Calculated properties

tetragonal moly disilicide (MoSi2) [I4/mmm], Si-rich by 0.2 at.% | RPBE + dilute-defect thermodynamics (remark: the same calculation in r2SCAN missed its lab check on diffusion in compounds; a lower path may exist; may not be converged with the cell's size) | Q_eff for basal-plane diffusion via Mo vacancies at 300 °C, E_f + Em 5.30 eV | total effective activation energy Q for diffusion perpendicular to the c axis by the Si antisite/vacancy defect pair at 300 °C, sum of formation and migration terms 4.12 eV | Q2V,eff (⟂ c, 300 °C), E_f,2V + Em,2V 6.23 eV | basal-plane apparent activation energy for diffusion by the Mo interstitial mechanism at 300 °C, formation plus migration 11.49 eV
hydroxylated α-Al2O3 (0001) with a bridging OH density of 15.3 nm⁻², reaction O-SiH(NMe2)2* + H2O → O-SiH(NMe2)(OH)* + HNMe2 (co-reactant's ligand exchange; following O-H* + SiH(NMe2)3 → O-SiH(NMe2)2* + HNMe2; the grafted Si is bonded to one O of the surface), 1.37 nm² supercell | r2SCAN+rVV10 (remark: this method missed its lab check on barriers; a higher saddle may lie on the way) | activation energy Ea measured from the adsorbed state 1.93 eV | saddle-point energy relative to the reactant asymptote 1.22 eV | transition-state energy relative to the adsorbed products 2.60 eV
cubic Mg3CdTe4 [P-43m], vanadium at the Mg position, ordered alloy, chemical potentials referenced to the elemental phases | DFT-HSE06 (remark: a hybrid suits this metal reservoir poorly; not checked against measurements) | energy of defect formation with the Fermi level at the gap centre 0.93 eV | stable charge state q at midgap EF 0.00 e | formation energy at the VBM for charge state +1 -0.03 eV | formation energy at the VBM for charge state 0 0.93 eV
Dy2O3 [Ia-3], As on O's site | DFT-r2SCAN | Q_Bader(As), q = +7 2.69 e
Al0.25Ga0.75N(0001) with an overlayer of Al2O3, Al atom (bonded to 3 O at 1.79 to 2.00 Å and 1 N at 1.89 Å; 2.2 Å from the defect's centre; 1.1 Å into the amorphous Al2O3 from the interface at the N face (000-1) of Al0.25Ga0.75N) at an O vacancy (charge +2; 1.7 Å into the amorphous Al2O3 from the interface at the N face (000-1) of Al0.25Ga0.75N) in a stack | PBEsol ΔSCF on HSE06 geometries (remark: atoms' shifts narrowly missed their lab check; one small model of the interface; the glass has partly ordered; includes a wider rearrangement of the stack; the frozen core made Al's shifts 12% off in test molecules) | ΔBE (Al 2p, same atom, with defect minus without) 1.48 eV | initial-state component of the Al 2p CLS vs. the same atom in the defect-free cell 1.60 eV | final-state term of ΔEB(Al 2p) relative to the same atom in the defect-free model -0.12 eV
HCOOH adsorbed on amorphous HfO2 with 6.7 F per nm², coverage 0.84 per nm², reacted: split into CHO2 (on Hf) and H (on O), 1 O-H bond opened | ωB97M-V//r2SCAN+rVV10 (remark: not checked against measurements; one small patch, and a learned potential made the glass; the surface is metastable, as it has a lower form; other products may be lower) | reactive adsorption energy from the gas (negative if exothermic) -1.84 eV
free-standing (101) slab of polar orthorhombic (Pca21) Hf0.5Zr0.5O2 with 8 cation layers, polar axis: c, ordering: alternate Hf and Zr planes, cell area: 37 Å², adsorbed per face: 4 H2O/cell, positive-to-negative face transfer: 1 H⁺/cell | r2SCAN+rVV10 (remark: not checked against measurements; the bare film is only metastable) | cumulative H2O adsorption energy per cell on the initially bare film (negative if energetically favoured) -12.449 eV
germanium-I, S–vacancy pair (Vac_Ge–S_Ge), at the measured lattice, charge -1, spin 1/2, about Cs symmetry, nucleus: Ge with 4 Ge at 2.45 to 2.46 Å, 4.33 Å from the atom with the most spin, mean of 2 alike | r2SCAN on HSE06 geometries (remark: probably depends on the cell's size; sensitive to the k-mesh; the isotropic part lacks core polarization) | isotropic component of the germanium-73 hyperfine tensor -4.36 MHz | b(⁷³Ge) (hyperfine tensor with A∥ = a + 2b) -1.03 MHz
gaseous WCl4(OiPr)2, name: tetrachlorodiisopropoxotungsten | ωB97M-V//ωB97X-D3(BJ) (remark: not checked against measurements; the ion is at best metastable) | adiabatic ionization energy (AIE) 9.20 eV
amorphous In-Zn mixed oxide with a molar In-to-Zn ratio of 1:2, O atom (bonded to 4 Zn; 3.32 Å from the defect) at an O vacancy holding one H (charge -1; as H on metal; the missing O was bonded to 3 Zn; nearest metals Zn at 1.7 Å, Zn at 1.7 Å, Zn at 2.8 Å, Zn at 3.1 Å and In at 3.1 Å) | DFT-r2SCAN (remark: not checked against measurements; a learned potential made the glass; it may ionize in a larger cell; metals trap two of the electrons, and in HSE06 such forms are almost never as stable as charge +1; includes a lasting rearrangement of the glass; without the cell's charged background, about 0.2 eV higher per unit of positive charge; with the core hole its sign may differ) | initial-state chemical shift of the O 1s binding energy from its mean in the defect-free film -0.38 eV | defect-induced initial-state shift in the O 1s binding energy of the same atom -0.28 eV
α-cristobalite SiO2(101) with 4.9 NH2 per nm², reaction N-H* + ZrCp(NMe2)3 → N-Zr(C5H5)(NMe2)2* + HNMe2 (first ligand exchange), 1.63 nm² cell | r2SCAN+rVV10 (remark: the surface is metastable, as it has a lower form; charges from the smooth valence density) | QTAIM charge on the reacting H atom at the transition state 0.49 e | QTAIM charge on the reacting Zr atom at the transition state 2.32 e
4H-SiC [P63mc], B on Si's site next to Mg on Si's site, 4H polytype, charge -1, spin 1, on the quasi-cubic site of Si and the quasi-cubic site of Si, about C1 symmetry, nucleus: C with 1 B at 1.67 Å, 2 Si at 1.88 to 1.89 Å and 1 Mg at 2.16 Å, with the most spin | DD-PBE0 on HSE06 geometries (remark: the ground state is unsure) | A_iso(¹³C) 25.5 MHz | ¹³C anisotropic hyperfine parameter b (A∥ = a + 2b) 25.1 MHz | N↑ − N↓ in the atom's Voronoi cell 0.547 electrons